Simulation summary

Task: estimate the derived from our DFT code (r2SCAN) and from the RPA on formation and cohesion (on r2SCAN's orbitals) result for Rh3CuAl4 (P4/mmm).
Answer: disagreement between the RPA's formation energy and the functional's 0.06 eV per atom

Task: estimate the derived from our DFT code (r2SCAN) and from the RPA on formation and cohesion (on r2SCAN's orbitals) result for CsAg (I41md).
Answer: disagreement between the RPA's formation energy and the functional's 0.08 eV per atom

Q: What does derived from VASP (r2SCAN) and from the RPA on formation and cohesion (on r2SCAN's orbitals) give for NbVC2 (R-3m, no. 166)?
A: The disagreement between the RPA's formation energy and the functional's is 0.01 eV per atom.

Task: estimate the derived from our DFT code (r2SCAN) and from the RPA on formation and cohesion (on r2SCAN's orbitals) result for TaVO4F2 (P1, no. 1).
Answer: disagreement between the RPA's formation energy and the functional's 0.22 eV per atom

Q: What does derived from our DFT code (r2SCAN) and from the RPA on formation and cohesion (on r2SCAN's orbitals) give for Ta5Ga2P (I4/mcm, no. 140)?
A: The disagreement between the RPA's formation energy and the functional's is 0.02 eV per atom.

Task: estimate the derived from our DFT code (r2SCAN) and from the RPA on formation and cohesion (on r2SCAN's orbitals) result for normal spinel MgAl2O4.
Answer: disagreement between the RPA's formation energy and the functional's 0.11 eV per atom

Q: What does derived from our DFT code (r2SCAN) and from the RPA on formation and cohesion (on r2SCAN's orbitals) give for RhIn2 (Fm-3m, no. 225)?
A: The disagreement between the RPA's formation energy and the functional's is 0.06 eV per atom.

Task: estimate the derived from our DFT code (r2SCAN) and from the RPA on formation and cohesion (on r2SCAN's orbitals) result for ReN (Pm-3m).
Answer: disagreement between the RPA's formation energy and the functional's 0.14 eV per atom

Q: What does derived from our DFT code (r2SCAN) and from the RPA on formation and cohesion (on r2SCAN's orbitals) give for BiRhO3 (Pnma, no. 62)?
A: The disagreement between the RPA's formation energy and the functional's is 0.01 eV per atom.

Q: What does derived from our DFT code (r2SCAN) and from the RPA on formation and cohesion (on r2SCAN's orbitals) give for TaVO5 (P4/n)?
A: The disagreement between the RPA's formation energy and the functional's is 0.18 eV per atom.

Q: What does derived from VASP (r2SCAN) and from the RPA on formation and cohesion (on r2SCAN's orbitals) give for TiMo2N4 (Pbcn)?
A: The disagreement between the RPA's formation energy and the functional's is 0.20 eV per atom.

Q: What does derived from VASP (r2SCAN) and from the RPA on formation and cohesion (on r2SCAN's orbitals) give for CdSiN2 (I-42d, no. 122)?
A: The disagreement between the RPA's formation energy and the functional's is 0.06 eV per atom.